{"compound": "Rh₄Pt", "space_group": "I4/m, No. 87", "system": "in the unit cell of Rh₄Ni", "method": "DFT-PBEsol", "remark": "without LO-TO splitting", "top optical phonon [cm⁻¹]": 254}
{"compound": "Mg₆TiO₈", "space_group": "Fm3̄m, No. 225", "system": "uniaxially strained by +1.5% along [001]", "method": "SevenNet-0 (machine-learned potential)", "remark": "without LO-TO splitting", "top optical phonon [cm⁻¹]": 611}